ClCoSe (P-3m1, #164) / r2SCAN+rVV10 / net magnetic moment μ: 0.00 μB per atom
Co2CuO4 (Fd-3m, #227) / GGA-PBE / net magnetic moment μ: 0.14 μB per atom
Ba3O9SrTa2 (P6_3/mmc, #194) / r²SCAN / net magnetic moment μ: 0.00 μB per atom
LuNaSe2 (R-3m, #166) / HSEsol / net magnetic moment μ: 0.00 μB per atom
FeO8RbS2 (C2/m, #12) / r2SCAN+U / net magnetic moment μ: 0.00 μB per atom
AlSc2Zn3 (R-3m, #166) / GGA-PBE / net magnetic moment μ: 0.00 μB per atom
Na2O4S (I-4, #82) / GGA-PBE / net magnetic moment μ: 0.00 μB per atom
C2O4Rb2 (Cmmm, #65) / r²SCAN / net magnetic moment μ: 0.00 μB per atom
NaCaReC2 (Pnma) / r²SCAN / net magnetic moment μ: 0.00 μB per atom
NiS (P4_2/m, #84) / GGA-PBE / net magnetic moment μ: 0.00 μB per atom
O5Sc2Tc (C2/m, #12) / r²SCAN / net magnetic moment μ: 0.38 μB per atom
delafossite AgCoO2 (R-3m, #166) / GGA-PBE / net magnetic moment μ: 0.00 μB per atom
Co2O6Rb (Fd-3m, #227) / r²SCAN / net magnetic moment μ: 0.56 μB per atom
Co3ScSi2 (P6/mmm, #191) / GGA-PBE / net magnetic moment μ: 0.00 μB per atom
BC3La2Sc (P4/mmm, #123) / r²SCAN / net magnetic moment μ: 0.00 μB per atom
GeHMnZr (P4/nmm, #129) / r²SCAN / net magnetic moment μ: 0.60 μB per atom
In2SnS4 (P3m1) / r²SCAN / net magnetic moment μ: 0.00 μB per atom
BrGeIY2 (P3m1, #156) / r2SCAN+rVV10 / net magnetic moment μ: 0.00 μB per atom
Cs2Li2O4Ti (P-1, #2) / r²SCAN / net magnetic moment μ: 0.00 μB per atom
AsMn2 (Pm, #6) / r²SCAN (remark: the magnetic order is undecided) / net magnetic moment μ: 0.00 μB per atom
Hg3O2Cl2 (P21/c) / r2SCAN+D4 / net magnetic moment μ: 0.00 μB per atom
AsU (R-3m, #166) / r²SCAN (remark: the magnetic order is undecided) / net magnetic moment μ: 1.41 μB per atom
NaBi3O4Cl2 (Amm2) / r2SCANh / net magnetic moment μ: 0.00 μB per atom
Ba3O7RuZr (I4mm, #107) / r²SCAN (remark: the magnetic order is undecided) / net magnetic moment μ: 0.18 μB per atom